First-principles data

HISS run on an N vacancy with added 2 H near the interface of Si3N4 on the polar faces of GaN, 1.4 Å into the GaN from interface 1, the Ga face, (0001), of GaN against Si3N4 (remark: one site in one model; a metastable level in HSE06; the passivant doesn't stay bonded at the defect; its depth differs with its charge; the same calculation in HSE06 missed its lab check) finished: Fermi level position above the GaN VBM where the stable charge state changes between +3 and +2 = 2.62 eV, Fermi level position above the GaN VBM where the stable charge state changes between +2 and +1 = 2.07 eV
TASK run on V_N carrying 2 extra H atoms near the SiO2 interface with the polar faces of GaN, 1.3 Å into the GaN from interface 1, the Ga face, (0001), of GaN against SiO2 (remark: one site in one model; the defect moves or rebonds away from this site; includes a wider rearrangement of the stack; its depth differs with its charge; the same calculation in HSE06 missed its lab check) finished: Fermi level position above the GaN VBM where the stable charge state changes between +1 and -1 = 2.56 eV
HISS run on N-vacancy defect near the interface between Al2SiO5 and GaN(0001), 3.5 Å into the GaN from interface 2, the N face, (000-1), of GaN against Al2SiO5, at a site bonded to 4 Ga (remark: one site in one model; a metastable level in HSE06; not converged with the cell's size; an unsure charge correction; the same calculation in HSE06 missed its lab check) finished: Fermi level position above the GaN VBM where the stable charge state changes between +3 and +2 = 1.77 eV, Fermi level position above the GaN VBM where the stable charge state changes between +2 and +1 = 1.52 eV
TASK run on F on N's site near the interface of Al2O3 on GaN(0001), 4.7 Å into the GaN from interface 1, the Ga face, (0001), of GaN against Al2O3 (remark: one site in one model; the same calculation in HSE06 missed its lab check) finished: Fermi level position above the GaN VBM where the stable charge state changes between +2 and 0 = 2.34 eV